Calculated properties

With transition-state theory on rev-vdW-DF2//r2SCAN+rVV10, we obtain for the reaction C8H18O3P* + H2O → OctPO3H2 + OH* at a full inhibitor layer of octylphosphonic acid (bound by OctPO3H2 + OH* → PC8H17O3* + H* + H2O; 5.0 per nm²) on a-HfO$_2$ (6.7 OH/nm²) (supercell area 1.19 nm², p$_{gas}$ = 10 Pa) (remark: r2SCAN+rVV10 missed its lab check on layers' densities and losses; one patch of a glass that a learned potential made; other bonds change too; with estimated vibrations) an E$_a$ for desorption of the gaseous product (Arrhenius, 250 °C) of 1.23 eV and a log10[k$_{des}$(product) (s⁻¹)] at 250 °C of 10.5.